First-principles data

Formula & Space group & System & Method & Net spin moment of the cell [μB] & Largest spin moment on one atom [μB] \\
\hline
ordered Mg0.25Zn0.75O & Cm & Mn-for-Zn substitution (site 3 of 3), 1 in 18 & LDA & 4.952 & 4.585 \\